A surface Ta atom (bonded to 3 N, and to 2 C and Mo of the adsorbate; level with the adsorbate-free surface's top heavy atom) beside reacted Mo(CO)6 (split into C5MoO5 (on Ta) and CO (on Ta)) on bare θ-TaN(0001), ending in Ta (surface concentration Γ = 1.12 nm⁻²) was studied in r2SCAN+rVV10 (remark: the surface is metastable, as it has a lower form; other products may be lower), where its shortest Ta–N bond equals 2.22 Å, its Ta-N bond length (max) equals 2.27 Å, its smallest r(Ta–C) to the adsorbed species equals 2.02 Å, its max. Ta-C bond length (substrate-adsorbate) equals 2.22 Å and its length of the Ta-Mo bond to the adsorbed species equals 2.77 Å.